First-principles data

the fourth transition state in the aqueous oxidation of the Zn-S bond of Zn(OH)(H2O)2-SH (a cluster model of ZnS) by Br2, 3 further explicit waters, etchant at 1 mol/L, multistep oxidation; at this point: Zn-S breaks / B3LYP-D4/C-PCM / length of the Zn–S bond to the leaving group 3.023 angstrom / magnitude of the imaginary frequency ν‡ 80 1/cm